crystal	space group	theory	result
ordered Mg<sub>0.2</sub>Cd<sub>0.8</sub>Cl<sub>2</sub>	R-3m, No. 166	G0W0 with spin-orbit coupling	calculated electronic band gap 6.09 eV
AcTlGe	Imma	DFT (r2SCAN)	net magnetic moment μ 0.00 μ_B/atom
rhombohedral holmium oxyfluoride	-	DFT (PBEsol)	PBEsol band gap excluding f states (at the Hubbard-I valence) 5.2 eV
HgGaIO<sub>6</sub>	P312, No. 149	r²SCAN+rVV10	E<sub>f</sub> -0.88 eV atom⁻¹